DFT results

Formula  Symmetry  Case  Method  Remark  Result
Sn3Si7  R3m  biaxial ε_∥ = -2.4%, (0001) plane  PET-OMat-S (machine-learned potential)  -  average volume per atom 24 A^3/atom
ZnMgO2  P4/mmm  biaxial ε_∥ = -3%, (001) plane  PET-OMat-S+D3(BJ) (machine-learned potential)  without LO-TO splitting  highest phonon wavenumber at q = 0 (without LO–TO splitting) 479 1/cm